[ωB97X-D3(BJ)] gas-phase abstraction Ir(cod)Cp + OH → Ir(cyclo[CH2CH2CHCHCH2CHCHCH])Cp + H2O, cod: 1,5-cyclooctadiene: reaction entropy at 298 K and 1 bar = 17.3 J/(mol K), zero-point contribution to the reaction enthalpy = -4.6 kJ/mol
[PBEsol + non-self-consistent spin-orbit coupling on rescaled r2SCAN geometries] ruthenium monoaluminide (Pm-3m, no. 221), free-standing 0.43 nm thick (111) film, 5 atomic layers, Al-terminated on both sides, T = 300 K, transport along [1-21] (remark: not checked against measurements; functionals differ widely on its moments): ratio to the bulk's conductivity (at the same constant relaxation time) = 0.295
[optB88-vdW//rev-vdW-DF2] reaction 2 MoCl5(g) + 10/3 (CH3)2NNH2(g) → Mo2N(s) + 10/3 CH3NCH2(g) + 7/6 N2(g) + 10 HCl(g) (remark: this method missed its lab check, putting depositions too far uphill): electronic reaction energy = 2.40 eV, reaction free energy with each gas at 1 bar (200 °C) = -5.03 eV, reaction free energy with each gas at 1 bar (300 °C) = -6.30 eV, reaction free energy with each gas at 1 bar (400 °C) = -7.58 eV
[RPBE + harmonic transition-state theory on rescaled r2SCAN geometries and vibrations] additional H atom in a-TaC, averaged over cells, tunneling neglected (remark: not checked against measurements; the glass itself settled at a site, which makes this unsure; for H in metallic glasses such barriers are mostly above the measured ones; a learned potential made the glass; may be off by several orders of magnitude): log10 of the diffusivity in m²/s (25 °C) = -30.5, log10 of the diffusivity in m²/s (100 °C) = -25.7, log10 of the diffusivity in m²/s (400 °C) = -17.0
[r2SCAN+rVV10//rev-vdW-DF2] AlF adsorbed on Al-terminated NiAl(100) (remark: the same calculation in rev-vdW-DF2 missed its lab check): adsorption energy (negative if bound) = -2.88 eV, formation energy (against Al(s), HF(g) and H2(g)) = -2.42 eV
[DFT (PBEsol)] substitutional P on the Co sublattice at the Σ3 (112)[1-10] symmetric tilt boundary in fluorite CoSi2, areal solute density 0.96 atoms/nm² (remark: not checked against measurements): segregation energy from the same sort of site in bulk CoSi2 (negative if bound) (most stable site) = -0.59 eV
[DFT (r2SCAN)] a-InGaZnO (In:Ga:Zn = 4:1:1), In atom (bonded to 6 O; 2.95 Å from the defect) at an O vacancy holding one H (charge -1; as H on metal; the missing O was bonded to 4 In; nearest metals In at 1.6 Å, In at 2.0 Å, In at 2.3 Å, In at 2.7 Å and In at 3.8 Å) (remark: not checked against measurements; a learned potential made the glass; it may ionize in a larger cell; metals trap two of the electrons, and in HSE06 such forms are almost never as stable as charge +1; without the cell's charged background, about 0.2 eV higher per unit of positive charge; with the core hole its sign may differ): initial-state In 1s binding-energy shift (relative to its element's mean in the defect-free film) = -0.27 eV, initial-state In 1s binding-energy shift (relative to the same atom without the defect) = 0.01 eV
[RPBE on PBEsol geometries] gold (Fm-3m, no. 225), interstitial H at the 1/2⟨110⟩ edge dislocation, slip vector 1/2⟨110⟩ on (111), line sense along ⟨112⟩, one defect per 10.0 Å of dislocation length (remark: the same calculation in r2SCAN missed its lab check in other metals): binding energy to the dislocation (positive if they attract) = 0.14 eV
[r2SCAN on r2SCAN+rVV10 geometries] (001)-oriented anatase TiO2 after surface hydroxylation (4.7 × 10¹⁴ terminal OH groups/cm²), surface O atom (bonded to Ti, and to Si of the adsorbate; accepting an H bond from O; 0.1 Å above the adsorbate-free surface's top heavy atom) beside the adsorbed product of the step O-H* + SiH2Cl2 → O-SiH2Cl* + HCl, adsorbed at an areal density of 0.78/nm² (remark: the real surface's full reconstruction is left out; the product may have lower forms): Bader charge of O (ground state) = -1.40 e, Bader charge of O (with the core hole, counting its charge) = -0.84 e
[DFT (r2SCAN)] Al3InP4 (P-43m, no. 215), Fe interstitial, chemically ordered alloy: distance from the Fe atom to its nearest neighbour, P (charge +3) = 2.31 Å, distance from the Fe atom to its nearest neighbour, P (charge +2) = 2.33 Å, distance from the Fe atom to its nearest neighbour, P (charge +1) = 2.28 Å, distance from the Fe atom to its nearest neighbour, P (charge 0) = 2.30 Å
[DFT (PBEsol)] Zr at the Σ13 (431) symmetric tilt grain boundary about [-111] in fcc Cu, solute coverage of one atom per 0.98 nm² (remark: only its sign in r2SCAN was checked against measurements): Rice-Wang change in the work of separation per solute atom (negative if embrittling) (solute at its most stable site on either fracture surface) = 0.89 eV
[hybrid DFT (HSE06)] monoclinic zirconium(IV) oxide, pair made of a substitutional Nb impurity at the Zr site and a substitutional Cl impurity at the O site, charge -1, spin 1/2, on the O site with 3 Zr at a mean 2.09 Å, about C1 symmetry, nucleus: Nb with 6 O at 2.12 to 2.34 Å and 1 Cl at 2.39 Å, part of the defect and with the most spin (remark: transition-metal guests' couplings missed their lab check; much of the isotropic part may be the PAW potential's error; the PAW potential put a test molecule's isotropic part far off; the orbital term is left out, and may be large): principal ⁹³Nb hyperfine value (smallest in size) = -196 MHz, principal ⁹³Nb hyperfine value (middle in size) = -275 MHz, principal ⁹³Nb hyperfine value (largest in size) = -453 MHz, core-polarization part of the isotropic ⁹³Nb hyperfine coupling = -48.6 MHz
[r2SCAN on HSE06 geometries] alpha-aluminum(III) oxide (R-3c, no. 167), pair made of the Cu interstitial and a substitutional N impurity at the O site, charge +1, spin 1/2, about C1 symmetry, nucleus: Cu with 1 N at 1.90 Å, 5 O at 1.96 to 2.05 Å and 2 Al at 2.22 to 2.25 Å, part of the defect and with the most spin: net spin on the atom (in its Voronoi cell) = 0.559 electrons
[DFT (r2SCAN)] amorphous In-Ga-Zn oxide (In:Ga:Zn = 1:1:2), Zn atom (bonded to 4 O; to 5 O without the defect; 2.57 Å from the defect) at an O vacancy (charge 0; the missing O was bonded to 2 In and 2 Zn; nearest metals Zn at 1.6 Å, In at 1.9 Å, In at 2.4 Å, Zn at 2.6 Å and Ga at 3.3 Å) (remark: not checked against measurements; a learned potential made the glass; with the core hole its sign may differ): initial-state Zn 1s binding-energy shift (relative to its element's mean in the defect-free film) = 0.68 eV, initial-state Zn 1s binding-energy shift (relative to the same atom without the defect) = 0.27 eV
[DFT (r2SCAN)] magnesium monoxide, pair made of the H interstitial and a substitutional F impurity at the O site, charge 0, C3v symmetry, local vibrational mode: the 2nd highest of 2: harmonic wavenumber = 1387 cm-1, harmonic wavenumber (D in place of the defect's H) = 1006 cm-1
[harmonic transition-state theory on RPBE//rev-vdW-DF2] the reaction MoO2Cl2* → MoOCl2* + O* on Si-terminated Mo3Si(110) precovered with 14.8 H per nm², 1.35 nm² cell (remark: the layer rearranges into a higher form than its reference, and a lower one may exist; a lower path, on which other bonds change too, may exist; may be too fast, as any rise to the separated fragments isn't counted): log10 of the reaction probability per collision from the gas (300 °C, if the layer doesn't block it) = -9.3
[DD-PBE0 on HSE06 geometries] β-Si3N4 (P63/m), Ge on Si's site next to Si on N's site, charge +2, spin 1/2, on the N site with 3 Si at a mean 1.74 Å, about Cs symmetry, nucleus: Ge with 5 N at 2.50 to 2.87 Å and 3 Si at 2.50 to 2.83 Å, part of the defect and with the most spin: quadrupole coupling eQVzz/h of ⁷³Ge = -96.4 MHz, net spin on the atom (in its Voronoi cell) = 0.292 electrons
[HSE06 on r2SCAN geometries] InGaZnO4 in the amorphous phase, O atom (bonded to 1 Ga and 2 Zn; 3.11 Å from the defect) at interstitial H (charge -1; as H on metal; nearest metals Ga at 1.7 Å, Zn at 1.7 Å, Zn at 2.7 Å, Ga at 3.3 Å and Ga at 3.3 Å) (remark: such values missed their lab check; a learned potential made the glass; usually not the lowest form at this charge; includes a lasting rearrangement of the glass): quadrupole coupling C_Q of ¹⁷O = 5.43 MHz
[r2SCAN+rVV10 on rescaled rev-vdW-DF2 geometries] Nb in place of one Rh atom 1.2 Å below the Rh(110) surface (remark: the same calculation in rev-vdW-DF2 missed its lab check on pure metals): substitution energy (Nb taken from solid Nb, Rh returned to solid Rh) = -2.33 eV, segregation energy (from the like site 5.2 Å deep, negative if this site is favored) = -0.31 eV
[LAK on r2SCAN geometries] amorphous InGaO_x (In/Ga = 2/1), O atom (bonded to 4 In; 3.44 Å from the defect) at an O vacancy holding one H (charge +1; as H on metal; the missing O was bonded to 1 In and 2 Ga; nearest metals Ga at 1.9 Å, Ga at 2.5 Å, In at 2.6 Å, In at 2.9 Å and Ga at 3.6 Å) (remark: such values missed their lab check; a learned potential made the glass): quadrupole coupling C_Q of ¹⁷O = 2.96 MHz
[DFT (PBEsol)] (Y, Mo) co-doped monoclinic HfO2 (P21/c) with 12.5% Y and 6.25% Mo on the cation sites, σ = 0, single SQS configuration, Hf26Y4Mo2O64: mean static permittivity (at fixed strain) = 20.0, lowest principal static permittivity (at fixed strain) = 16.0, middle principal static permittivity (at fixed strain) = 21.0, highest principal static permittivity (at fixed strain) = 23.2
[DD-r2SCAN] diamond-cubic Ge (Fd-3m), P on Ge's site next to Sb on Ge's site, in its lowest form at each charge (remark: the pair may not be bound): isotropic principal value of the elastic dipole (positive if it expands the crystal) (charge +2, Fermi level at the valence band top) = 5.2 eV
[LAK on r2SCAN geometries] amorphous GaZnO_x (Ga/Zn = 1/2), O atom (bonded to 1 Ga and 2 Zn; 2.83 Å from the defect) at an O vacancy with one H 2.1 Å away (charge +1; as H on metal; the missing O was bonded to 3 Ga; the metals nearest to the vacant site are Ga at 1.9 Å, Ga at 2.2 Å, Ga at 2.4 Å, Zn at 2.6 Å and Zn at 2.7 Å) (remark: such values missed their lab check; a learned potential made the glass): quadrupole coupling C_Q of ¹⁷O = 3.86 MHz
[RPBE//rev-vdW-DF2] SiH3Cl* → SiH2Cl* + H* on Ni/Si-terminated NiSi(111) with 8.6 preadsorbed CO per nm², periodic surface cell of 1.16 square nanometres (remark: not checked against measurements; the surface itself rearranges; the layer rearranges into a higher form than its reference, and a lower one may exist): reaction energy (each species adsorbed separately) = -0.22 eV
[PBEsol on rescaled r2SCAN geometries] ZrSi2 (Cmcm), interstitial P, most stable site, P taken from PH3 with release of H2 (remark: not checked against measurements): solution energy (without zero-point energy) = 2.81 eV, solution energy (with zero-point energy from r2SCAN) = 2.63 eV
[r2SCAN+rVV10] otherwise clean Si(001)-2×1, strained by +3.0% in its plane, reaction SiH3* → SiH2* + H* (decomposition of an adsorbed fragment; the group's H moves to a surface Si atom that is two bonds from its site) at the two atoms of one dimer (Si-SiH3 and Si-H), 2.51 nm² cell (remark: a bare dimer is flat rather than buckled in some state; its electronic state is in doubt; on this stretched face a flat dimer may be lower): zero-point correction to the reaction energy = -0.04 eV
[HSE06+D3(BJ)] S vacancy with 2 F atoms added near the interface between amorphous Al2O3 and monolayer MoS2, 1.5 Å inside the MoS2 monolayer, measured from interface 1 (remark: one site in one model; its depth differs with its charge): net spin moment (charge state -2) = 0.00 μB
[LAK + Landauer transport] N at the Σ3 (112)[1-10] symmetric tilt grain boundary (coherent twin) in bcc W, interstitial, 1.36 solute atoms per nm² (remark: the same calculation in r2SCAN missed its lab check on pure metals' clean boundaries; the functionals differ widely on the added resistance; may not be converged): specific resistance added to the clean boundary's = 0.060 fΩ m², specific resistance = 1.17 fΩ m², mean electron reflection probability = 46.1 %, Landauer conductance per area = 0.3942 ×10¹⁵ S/m²
[r2SCAN+rVV10] H12Si108 model of a-Si:H with 10% H, reaction Si-H + CH3OH → Si-OCH3 + H2 of one molecule with one Si-H bond, d(Si–H) = 1.49 Å for a single typical bond, attacked Si: 1 H, 3 Si, leaving H: 1 Si (remark: a learned potential made the glass; some cells of the glass have a lower form): zero-point correction to the energy of the molecule beside the bond before it reacts (relative to the free gas and the empty glass) = 0.03 eV, zero-point correction to the transition-state energy (relative to the free gas and the empty glass) = -0.09 eV, zero-point correction to the reaction energy (from the free gas and the empty glass, with the by-product removed to the gas) = -0.16 eV
[r2SCAN ΔSCF on HSE06 geometries] film of HfO2 on SiO2-covered Si(001), Hf atom (bonded to 6 O at 2.02 to 2.31 Å; 2.2 Å from the defect's centre; 1.3 Å into the amorphous HfO2 from the SiO2/HfO2 interface nearest the channel's upper face) at an O vacancy (charge +2; 0.1 Å into the amorphous HfO2 from the SiO2/HfO2 interface nearest the channel's upper face) in a stack (remark: atoms' shifts narrowly missed their lab check; one small model of the interface; includes a wider rearrangement of the stack; atoms move off their sites; without the defect, a final state kept from drawing electrons into an empty level; a final state kept from drawing electrons into an empty level; the frozen core made Hf's shifts 21% too large in test molecules): core-level Hf 4f binding-energy shift (relative to the same atom without the defect) = 0.36 eV
[rev-vdW-DF2] the reaction Si3H8* → SiH3SiHSiH3* + H* on Si-terminated NiSi2(111) precovered with 5.2 CH2CHCH2 per nm², 1.15 nm² cell (remark: this method missed its lab check on clean surfaces' barriers; the layer has a lower arrangement that the search missed; the surface itself rearranges; the layer rearranges into a lower form than its reference; the search may have missed a lower arrangement of the layer; the barrier may be too low, as DFT didn't follow the whole path): energy of the transition state relative to the gas-phase reactant = 0.93 eV
[DFT (r2SCAN)] interstitial hydrogen in amorphous indium tungsten oxide (In:W = 5:1), charge state -1, H bonded to two In atoms (1.92 and 2.05 Å), closest O 2.50 Å away from H (remark: a learned potential made the glass; this method's wavenumbers just missed their lab check): highest harmonic wavenumber of H = 1221 cm-1, Bader charge of H = -0.46 e